Compound; Space group; Case; Functional; Remark; Substitution energy [eV]
CaMgLa2; P4/mmm; Sr dopant on a Ca site (SrCa), sublattice concentration 1/8; DFT-HSE06; -; 0.2
TlBC4N4; C2/c; Ge dopant on a C site (GeC), sublattice concentration 1/16; optB88-vdW; doubtful: it includes the strain energy of another functional's geometry; 2.6
WMoSeTe3; Pmm2; Sb substituting for Te (site 1 of 3), 1 in 12; vdW-DF2; -; 1.1
A15 Ti3Au; -; Mn dopant on a Ti site (MnTi), sublattice concentration 1/24; DFT-PBEsol; -; 0.3
ThIn2PbTe4; P2/m; Br substituting for Te (next to 3 In, 2 Pb and 1 Th), 1 in 16; MACE-MPA-0 (machine-learned potential); -; -0.7
BaLaSi2; P21/m; Hf substituting for Ba, 1 in 8; mBEEF; doubtful: it includes the strain energy of another functional's geometry; 1.6
Sc8P3S4O; R-3m; Te substituting for S (site 1 of 2), 1 in 8; DFT-PBEsol; -; 1.6
Ti2Nb4Co7; R3m; Hf dopant on a Ti site (HfTi) (15-fold site), sublattice concentration 1/8; DFT-r2SCAN; -; 0.1
Sc4SbTe3; C2/m; I dopant on a Te site (ITe) (site 1 of 2), sublattice concentration 1/18; DFT-HSE06; -; 1.4
K5AuBi2; R-3m; Cs dopant on a K site (CsK) (next to 6 Bi and 8 K), sublattice concentration 1/20; PET-OMat-S (machine-learned potential); -; 0.0
SrFe2PAs; I4mm; Sn substituting for As, 1 in 5; DFT-r2SCAN; -; 2.0
Pd6SiSb2; P31m; Bi dopant on a Sb site (BiSb), sublattice concentration 1/12; SevenNet-0 (machine-learned potential); -; 0.6
In8N3As5; Pmm2; Se dopant on an As site (SeAs) (site 1 of 3), sublattice concentration 1/10; r2SCAN+D3(BJ); -; -0.8
Sr4N2HBr; R-3m; S dopant on a N site (SN), sublattice concentration 1/8; optPBE-vdW; doubtful: it includes the strain energy of another functional's geometry; -1.2
α-PbO2-type GeO2; Pbcn; Pd substituting for Ge, 1 in 8; DFT-r2SCAN; -; 4.2
trigonal GeSb4Te7; -; Na dopant on a Sb site (NaSb) (site 2 of 2), sublattice concentration 1/16; r2SCAN+rVV10; doubtful; -1.0